Computed values

Within r2SCAN meta-GGA, SrMgIr2Si in P4/nmm is found to have an interband ε2 (3 eV) of 12 and an interband ε2 (5 eV) of 5.2.
Within r2SCAN meta-GGA, La2Pt3SnGe4 in P-4m2 is found to have an interband ε2 (0.5 eV) of 68, an interband ε2 (0.75 eV) of 31, an interband ε2 (1 eV) of 22, an interband ε2 (1.25 eV) of 22, an interband ε2 (1.5 eV) of 23 and an interband ε2 (2 eV) of 20.
Within r2SCAN meta-GGA, Sr2Pt4As2P in I-4m2 is found to have an interband ε2 (3 eV) of 11 and an interband ε2 (5 eV) of 6.4.
La2NiPd3As4 in P-4m2 was studied in r2SCAN meta-GGA, where its interband ε2 (0.5 eV) equals 78, its interband ε2 (0.75 eV) equals 49, its interband ε2 (1 eV) equals 25, its interband ε2 (1.25 eV) equals 19, its interband ε2 (1.5 eV) equals 13 and its interband ε2 (2 eV) equals 13.
Within r2SCAN meta-GGA, MgRh2Ir in Imm2 is found to have an interband ε2 (3 eV) of 15 and an interband ε2 (5 eV) of 5.6.
Mg2Pd3Bi2 in R3m was studied in r2SCAN meta-GGA, where its interband ε2 (3 eV) equals 14 and its interband ε2 (5 eV) equals 6.4.
CePd2Al2 in P4/nmm was studied in r2SCAN meta-GGA, where its interband ε2 (0.5 eV) equals 97, its interband ε2 (0.75 eV) equals 53, its interband ε2 (1 eV) equals 36, its interband ε2 (1.25 eV) equals 24, its interband ε2 (1.5 eV) equals 19 and its interband ε2 (2 eV) equals 13.
ScC in Pnma was studied in r2SCAN meta-GGA, where its interband ε2 (3 eV) equals 5.5 and its interband ε2 (5 eV) equals 8.1.
RuRh in P-6m2 was studied in r2SCAN meta-GGA, where its interband ε2 (3 eV) equals 30 and its interband ε2 (5 eV) equals 6.1.
Within r2SCAN meta-GGA, V3Sn in Cmcm is found to have an interband ε2 (0.5 eV) of 47, an interband ε2 (0.75 eV) of 44, an interband ε2 (1 eV) of 36, an interband ε2 (1.25 eV) of 35, an interband ε2 (1.5 eV) of 30 and an interband ε2 (2 eV) of 22.
Within r2SCAN+rVV10, La6PSe5 in C2/m is found to have an interband ε2 (3 eV) of 3.2 and an interband ε2 (5 eV) of 6.9.
Y3Ni2Zn in P4/mmm was studied in r2SCAN meta-GGA, where its interband ε2 (3 eV) equals 9.4 and its interband ε2 (5 eV) equals 9.5.
Within r2SCAN meta-GGA, G-phase Zr6Ni7Al16 is found to have an interband ε2 (3 eV) of 13 and an interband ε2 (5 eV) of 13.
Zr5Ta in Cm was studied in r2SCAN meta-GGA, where its interband ε2 (0.5 eV) equals 126, its interband ε2 (0.75 eV) equals 76, its interband ε2 (1 eV) equals 51, its interband ε2 (1.25 eV) equals 36, its interband ε2 (1.5 eV) equals 25 and its interband ε2 (2 eV) equals 19.
Within r2SCAN meta-GGA, Ir5AuZn6 in Immm is found to have an interband ε2 (3 eV) of 11 and an interband ε2 (5 eV) of 6.1.
ErCuSi in P63/mmc was studied in r2SCAN meta-GGA, where its interband ε2 (0.5 eV) equals 6.4, its interband ε2 (0.75 eV) equals 12, its interband ε2 (1 eV) equals 64, its interband ε2 (1.25 eV) equals 37, its interband ε2 (1.5 eV) equals 24 and its interband ε2 (2 eV) equals 15.
BaIr4Si4 in I4/m was studied in r2SCAN meta-GGA, where its interband ε2 (3 eV) equals 9.9 and its interband ε2 (5 eV) equals 9.3.
Zr4ZnAs in P4/mcc was studied in r2SCAN meta-GGA, where its interband ε2 (3 eV) equals 12 and its interband ε2 (5 eV) equals 8.4.
Within r2SCAN meta-GGA, Mg2Pd3Si in R-3m is found to have an interband ε2 (3 eV) of 8.3 and an interband ε2 (5 eV) of 5.5.
Within r2SCAN meta-GGA, Mg2NbRh5B2 in P4/mbm is found to have an interband ε2 (3 eV) of 18 and an interband ε2 (5 eV) of 9.0.
HfAgAu4 in C2/m was studied in r2SCAN meta-GGA, where its interband ε2 (3 eV) equals 15 and its interband ε2 (5 eV) equals 7.9.
Li2PuN2 in P-3m1 was studied in r2SCAN meta-GGA, where its interband ε2 (3 eV) equals 2.8 and its interband ε2 (5 eV) equals 6.3.
Ba4Zn3Ge5 in P-6m2 was studied in r2SCAN meta-GGA, where its interband ε2 (0.5 eV) equals 14, its interband ε2 (0.75 eV) equals 10, its interband ε2 (1 eV) equals 9.0, its interband ε2 (1.25 eV) equals 14, its interband ε2 (1.5 eV) equals 19 and its interband ε2 (2 eV) equals 13.
AgTe in C2/m was studied in r2SCAN+rVV10, where its interband ε2 (3 eV) equals 9.7 and its interband ε2 (5 eV) equals 8.2.